Calculated properties

crystal, case, functional, remark, +1/0 trap level above the valence band edge of 4H-SiC [eV], 0/-1 trap level above the valence band edge of 4H-SiC [eV]
an O vacancy with added H near the interface of SiO2 on the polar faces of 4H-SiC, "0.9 Å into the amorphous SiO2 from interface 1, the Si face, (0001), of 4H-SiC against SiO2", HSE06, one site in one model; the passivant doesn't stay bonded at the defect; this method missed its lab check, 1.69, 2.56